Simulation summary

A Ga atom (bonded to 3 N at 1.89 Å; 4.4 Å from the defect's centre; 1.0 Å into the Al0.25Ga0.75N from the interface at the metal face (0001) of Al0.25Ga0.75N) at interstitial H (charge +1; 1.8 Å into the amorphous Si3N4 from the interface at the metal face (0001) of Al0.25Ga0.75N) in a stack of slab of Al0.25Ga0.75N with Si3N4-covered polar faces was studied in r²SCAN ΔSCF on HSE06 geometries (remark: atoms' shifts narrowly missed their lab check; one small model of the interface; includes a wider rearrangement of the stack; a bond of the stack has broken), where its shift in the gallium 2p core-electron binding energy from its mean inside the pristine Al0.25Ga0.75N equals 1.10 eV.
Ga on In's site next to Hf on In's site in bixbyite In2O3 (Ia-3) (charge +1, on the In site with 6 O at 2.18 Å and the In site with 6 O at 2.13 to 2.23 Å, atom: Ga with 6 O at 2.03 to 2.13 Å, part of the defect) was studied in HSE06 ΔSCF on r²SCAN geometries (remark: such values missed their lab check, which had only other elements), where its Ga 2p XPS chemical shift vs. Ga on the In site (q = 0) equals 0.35 eV.
Within PBEsol ΔSCF on HSE06 geometries, a Ga atom (bonded to 3 N at 2.17 to 2.27 Å; 0.0 Å from the defect's centre; 0.2 Å into the Al0.25Ga0.75N from the interface at the metal face (0001) of Al0.25Ga0.75N) at a Ga dangling bond (backed by three N) (charge -1; 0.2 Å into the Al0.25Ga0.75N from the interface at the metal face (0001) of Al0.25Ga0.75N) in a stack of slab of Al0.25Ga0.75N with SiO2-covered polar faces (remark: atoms' shifts narrowly missed their lab check; one small model of the interface) is found to have a shift in the gallium 2p core-electron binding energy from its mean inside the pristine Al0.25Ga0.75N of -1.63 eV, an initial-state component of the Ga 2p binding-energy shift, referenced to the average peak position inside the pristine Al0.25Ga0.75N of -1.43 eV and a Ga 2p CLS, final-state term (zero at the mean line inside defect-free Al0.25Ga0.75N) of -0.20 eV.
A Ga atom (neighbours O at 1.83, 1.84 and 1.86 Å; H at 1.63 Å; nearest metal Ga at 2.84 Å; 1.63 Å from the defect) at an O vacancy holding one H (charge +1; as H on metal; the missing O was bonded to 2 In and 2 Ga; nearest metals Ga at 1.9 Å, In at 2.1 Å, In at 2.3 Å, Ga at 2.5 Å and Ga at 3.7 Å) in amorphous indium-gallium oxide (1:2 In:Ga) was studied in r²SCAN ΔSCF (remark: not checked against measurements; a learned potential made the glass; the structure isn't a minimum in HSE06; without the cell's charged background, about 0.2 eV higher per unit of positive charge), where its ΔBE(Ga 2p) relative to the Ga mean in the defect-free film equals 0.27 eV.
Within LAK ΔSCF on r²SCAN geometries, a Ga atom (with a share of the trapped electrons; neighbours O at 1.89, 1.90 and 1.93 Å; nearest metal Ga at 2.63 Å; 1.65 Å from the defect) at an O vacancy (charge 0; the missing O was bonded to 3 Ga; nearest metals Ga at 1.6 Å, Ga at 1.7 Å, Ga at 2.3 Å, Ga at 3.2 Å and Ga at 3.3 Å) in amorphous gallium-zinc oxide (5:1 Ga:Zn) (remark: not checked against measurements; a learned potential made the glass; includes a lasting rearrangement of the glass) is found to have a ΔBE(Ga 2p) relative to the Ga mean in the defect-free film of -0.25 eV.
Within LAK ΔSCF on r²SCAN geometries, a Ga atom (neighbours O at 1.90, 1.94, 1.95, 2.17 and 2.33 Å; H at 1.58 Å; nearest metal Ga at 2.96 Å; 1.58 Å from the defect) at an O vacancy holding one H (charge -1; as H on metal; the missing O was bonded to 4 Ga; nearest metals Ga at 1.4 Å, Ga at 1.8 Å, Ga at 2.3 Å, Ga at 2.5 Å and Ga at 3.3 Å) in amorphous indium-gallium oxide (1:5 In:Ga) (remark: not checked against measurements; a learned potential made the glass; it may ionize in a larger cell; metals trap two of the electrons, and in HSE06 such forms are almost never as stable as charge +1; without the cell's charged background, about 0.2 eV higher per unit of positive charge) is found to have a ΔBE(Ga 2p) relative to the Ga mean in the defect-free film of -0.90 eV.
Within LAK ΔSCF on r²SCAN geometries, a Ga atom (with a share of the trapped electrons; neighbours O at 1.85, 1.95 and 2.01 Å; nearest metal In at 2.55 Å; 2.34 Å from the defect) at an O vacancy holding one H (charge -1; as H on metal; the missing O was bonded to 2 In, 1 Ga and 1 Zn; nearest metals In at 1.7 Å, Zn at 2.2 Å, Ga at 2.3 Å, In at 3.1 Å and Ga at 3.4 Å) in a-In–Ga–Zn–O with cation ratio In:Ga:Zn = 2:3:1 (remark: not checked against measurements; a learned potential made the glass; it may ionize in a larger cell; metals trap two of the electrons, and in HSE06 such forms are almost never as stable as charge +1; without the cell's charged background, about 0.2 eV higher per unit of positive charge) is found to have a ΔBE(Ga 2p) relative to the Ga mean in the defect-free film of -0.94 eV.
A Ga atom (neighbours O at 1.83, 1.85 and 1.89 Å; H at 1.65 Å; nearest metal Ga at 3.19 Å; 1.64 Å from the defect) at an O vacancy holding one H (charge +1; as H on metal; the missing O was bonded to 1 In and 2 Ga; nearest metals Ga at 1.6 Å, In at 2.2 Å, Ga at 2.8 Å, In at 3.4 Å and Ga at 3.6 Å) in amorphous indium-gallium oxide (1:1 In:Ga) was studied in LAK ΔSCF on r²SCAN geometries (remark: not checked against measurements; a learned potential made the glass; includes a lasting rearrangement of the glass; without the cell's charged background, about 0.2 eV higher per unit of positive charge), where its ΔBE(Ga 2p) relative to the Ga mean in the defect-free film equals 0.53 eV.
Hg on the Ga site (HgGa) in beta-gallium oxide (charge -1, on the Ga site with 6 O at 1.94 to 2.07 Å, atom: Ga with 6 O at 1.90 to 2.06 Å, 3.1 Å from the defect) was studied in PBEsol ΔSCF on r²SCAN geometries (remark: such values missed their lab check, which had only other elements), where its gallium 2p core-electron binding energy minus its value at the same site in the defect-free lattice equals -0.50 eV and its Ga 2p core-level binding energy shift relative to the average over Ga sites in the perfect crystal equals -0.56 eV.
Within PBEsol ΔSCF on r²SCAN geometries, a defect pair of Ga on the Si site and Ti on the Si site (GaSi–TiSi) in 4H-silicon carbide (4H polytype, charge -1, on the Si site with 4 C at 1.89 to 1.90 Å and the Si site with 4 C at 1.88 to 1.89 Å, atom: Ga with 4 C at 2.00 to 2.01 Å, part of the defect) (remark: such values missed their lab check, which had only other elements) is found to have a Ga 2p XPS chemical shift vs. Ga on the Si site (q = -1) of 0.09 eV.
A Ga atom (neighbours O at 1.83, 1.86 and 1.90 Å; H at 1.58 Å; nearest metal Ga at 3.10 Å; 1.58 Å from the defect) at an O vacancy holding two H (charge +2; as one H on metal and a hydroxyl; the missing O was bonded to 2 Ga and 2 Zn; nearest metals Ga at 1.7 Å, Ga at 2.3 Å, Zn at 2.4 Å, Zn at 2.5 Å and Ga at 3.5 Å) in amorphous gallium-zinc oxide (2:1 Ga:Zn) was studied in r²SCAN ΔSCF (remark: not checked against measurements; a learned potential made the glass; without the cell's charged background, about 0.2 eV higher per unit of positive charge), where its ΔBE(Ga 2p) relative to the Ga mean in the defect-free film equals 0.19 eV.
Within r²SCAN ΔSCF, a Ga atom (neighbours O at 1.89, 1.95, 1.99 and 2.00 Å; H at 1.61 Å; nearest metal Zn at 3.04 Å; 1.61 Å from the defect) at interstitial H (charge -1; as H on metal; nearest metals Ga at 1.6 Å, Ga at 2.7 Å, Zn at 2.7 Å, Zn at 3.0 Å and Zn at 3.3 Å) in a-In–Ga–Zn–O with cation ratio In:Ga:Zn = 1:2:1 (remark: not checked against measurements; a learned potential made the glass; usually not the lowest form at this charge; without the cell's charged background, about 0.2 eV higher per unit of positive charge) is found to have a ΔBE(Ga 2p) relative to the Ga mean in the defect-free film of -0.74 eV.
Within HSE06 ΔSCF, a Ga atom (bonded to 4 O at 1.80 to 1.94 Å; 3.7 Å from the defect's centre; 1.1 Å into the amorphous In3GaZn2O8 from the interface) at an O vacancy with added 2 H (charge +4; 0.3 Å into the amorphous In3GaZn2O8 from the interface) in a stack of amorphous HfO2 on amorphous In3GaZn2O8 (remark: atoms' shifts narrowly missed their lab check; one small model of the interface; includes a wider rearrangement of the stack; the passivant doesn't stay bonded at the defect) is found to have an E_B(Ga 2p, with defect) − E_B(Ga 2p, same atom without defect) of 0.91 eV.
A Ga atom (with a share of the trapped electrons; neighbours O at 1.84 and 1.84 Å; H at 1.79 Å; nearest metal Ga at 2.31 Å; 1.44 Å from the defect) at an O vacancy holding one H (charge -1; as H on metal; the missing O was bonded to 2 Ga and 1 Zn; nearest metals Ga at 1.4 Å, Ga at 2.0 Å, Zn at 2.0 Å, Ga at 3.3 Å and Ga at 3.5 Å) in amorphous gallium-zinc oxide (1:1 Ga:Zn) was studied in HSE06 ΔSCF on r²SCAN geometries (remark: not checked against measurements; a learned potential made the glass; metals trap two of the electrons; includes a lasting rearrangement of the glass; without the cell's charged background, about 0.2 eV higher per unit of positive charge), where its ΔBE(Ga 2p) relative to the Ga mean in the defect-free film equals -0.53 eV.
Within LAK ΔSCF on r²SCAN geometries, a Ga atom (neighbours O at 1.87, 1.94, 1.95, 1.96 and 2.06 Å; nearest metal Ga at 2.77 Å) in a-In–Ga–Zn–O with cation ratio In:Ga:Zn = 1:1:2 (defect-free, quenched sample 8) (remark: not checked against measurements; a learned potential made the glass) is found to have a ΔBE(Ga 2p) relative to the Ga mean in the defect-free film of 0.01 eV.
Within HSE06 ΔSCF on r²SCAN geometries, interstitial Mo (Mo_i) in gallium nitride (charge +4, atom: Ga with 4 N at 1.84 to 2.13 Å, 1 Mo at 2.44 Å and 3 Ga at 2.59 to 2.69 Å, 2.4 Å from the defect) (remark: such values missed their lab check, which had only other elements) is found to have a Ga 2p BE shift vs. pristine crystal of 2.22 eV.
A Ga atom (bonded to 3 N at 1.87 to 1.89 Å; 2.3 Å from the defect's centre; 1.1 Å into the GaN from the interface at the Ga face (0001) of GaN) at an O vacancy (charge +2; 0.7 Å into the amorphous SiO2 from the interface at the Ga face (0001) of GaN) in a stack of SiO2 on the polar faces of GaN was studied in r²SCAN ΔSCF on HSE06 geometries (remark: atoms' shifts narrowly missed their lab check; one small model of the interface), where its shift in the gallium 2p core-electron binding energy from its mean inside the pristine GaN equals 1.80 eV.
The nearest metal to an H on metal at an O vacancy holding two H (charge 0) in amorphous In-Ga oxide (In:Ga = 2:1) was studied in LAK ΔSCF on r²SCAN geometries (remark: not checked against measurements; a learned potential made the glass; some sites aren't minima in HSE06; some sites include a lasting rearrangement of the glass), where its mean Ga 2p core-level binding-energy shift over 9 Ga sites (relative to the Ga mean in the defect-free film) equals -0.08 eV, its lowest Ga 2p chemical shift from the mean gallium binding energy in the defect-free film (9 sites where the atom is gallium) equals -0.40 eV, its shift in Ga 2p core-electron binding energy (ΔCEBE) from the Ga average of the film without defects, maximum of 9 gallium sites equals 0.37 eV, its 1σ scatter in ΔE_B(Ga 2p) over 9 sites where the atom is Ga equals 0.25 eV, its chemical shift of the Ga 2p binding energy with respect to its average in the defect-free film, averaged over the 5 Ga atoms bound to 3 O and 1 H equals -0.02 eV and its chemical shift of the Ga 2p binding energy with respect to its average in the defect-free film, averaged over the 4 Ga atoms bound to 4 O and 1 H equals -0.15 eV.
Within HSE06 ΔSCF, a Ga atom (bonded to 3 N at 1.96 to 2.00 Å; 1.9 Å from the defect's centre; 0.9 Å into the Al0.25Ga0.75N from the interface at the N face (000-1) of GaN) at an N vacancy (charge 0; spin moment 1 μB; 1.6 Å into the Al0.25Ga0.75N from the interface at the N face (000-1) of GaN) in a stack of fully strained Al0.25Ga0.75N on (0001) GaN (remark: atoms' shifts narrowly missed their lab check; one small model of the interface; the alloy is an ordered stand-in; the mean of any spin-split line; includes this model's interface dipole) is found to have a shift in the gallium 2p core-electron binding energy from its mean inside the pristine GaN of -0.28 eV.
Within LAK ΔSCF on r²SCAN geometries, a metal with a share of the trapped electrons at an O vacancy (charge 0) in low-density amorphous InGaZnO4 (5.53 g/cm³) (remark: not checked against measurements; a learned potential made the glass; some sites may ionize in a larger cell; some sites include a lasting rearrangement of the glass) is found to have a mean Ga 2p core-level binding-energy shift over 23 Ga sites (relative to the Ga mean in the defect-free film) of -0.52 eV, a lowest Ga 2p chemical shift from the mean gallium binding energy in the defect-free film (23 sites where the atom is gallium) of -1.27 eV, a shift in Ga 2p core-electron binding energy (ΔCEBE) from the Ga average of the film without defects, maximum of 23 gallium sites of 0.31 eV, a 1σ scatter in ΔE_B(Ga 2p) over 23 sites where the atom is Ga of 0.34 eV, a mean In 3d core-level binding-energy shift over 26 In sites (relative to the In mean in the defect-free film) of -0.30 eV and a lowest In 3d chemical shift from the mean indium binding energy in the defect-free film (26 sites where the atom is indium) of -1.30 eV.
Within HSE06 ΔSCF on r²SCAN geometries, a defect pair of C on the As site and Te on the As site (CAs–TeAs) in CuAu-I ordered In0.5Ga0.5As (In and Ga in alternate (001) planes (the real alloy is mostly random), charge 0, atom: Ga with 1 C at 2.00 Å, 2 As at 2.51 Å and 1 Te at 2.85 Å, 2.0 Å from the defect) (remark: such values missed their lab check, which had only other elements; one k-point can split like atoms by about 0.3 eV) is found to have a Ga 2p BE shift vs. pristine crystal of 0.10 eV.
Within LAK ΔSCF on r²SCAN geometries, a Ga atom (neighbours O at 1.83, 1.87 and 1.88 Å; H at 1.58 Å; nearest metal In at 3.04 Å; 1.58 Å from the defect) at an O vacancy holding one H (charge -1; as H on metal; the missing O was bonded to 1 Ga and 3 Zn; nearest metals Zn at 1.7 Å, Ga at 2.1 Å, Zn at 2.5 Å, Zn at 2.8 Å and In at 2.8 Å) in amorphous In-Ga-Zn oxide (In:Ga:Zn = 2:1:2) (remark: not checked against measurements; a learned potential made the glass; it may ionize in a larger cell; metals trap two of the electrons, and in HSE06 such forms are almost never as stable as charge +1; without the cell's charged background, about 0.2 eV higher per unit of positive charge) is found to have a ΔBE(Ga 2p) relative to the Ga mean in the defect-free film of -0.29 eV.
Within r²SCAN ΔSCF on HSE06 geometries, a Ga atom (bonded to 3 N at 1.95 to 1.99 Å and 1 Ga at 2.84 Å; 1.9 Å from the defect's centre; 6.0 Å into the GaN from the interface at the Ga face (0001) of GaN) at an N vacancy (charge 0; spin moment 1 μB; 6.0 Å into the GaN from the interface at the N face (000-1) of GaN) in a stack of slab of GaN with Si3N4-covered polar faces (remark: atoms' shifts narrowly missed their lab check; one small model of the interface; the mean of any spin-split line) is found to have an E_B(Ga 2p, with defect) − E_B(Ga 2p, same atom without defect) of -0.29 eV.
Within r²SCAN ΔSCF, a Ga atom (neighbours O at 1.84, 1.87, 1.88 and 1.88 Å; nearest metal Zn at 2.87 Å; 2.49 Å from the defect) at interstitial H (charge +1; as a hydroxyl; nearest metals Zn at 2.3 Å, Zn at 2.4 Å, Ga at 2.5 Å, Zn at 2.8 Å and Zn at 3.0 Å) in amorphous gallium-zinc oxide (1:2 Ga:Zn) (remark: not checked against measurements; a learned potential made the glass; without the cell's charged background, about 0.2 eV higher per unit of positive charge) is found to have a ΔBE(Ga 2p) relative to the Ga mean in the defect-free film of 0.37 eV.